Calculated properties

TaMn2Ge [P4/mmm] by GGA-PBEsol => bulk modulus B 238 GPa
BeCdSe₂ [Pmn2₁, No. 31] by PET-MAD-S 1.6 (machine-learned potential) => bulk modulus B 58 GPa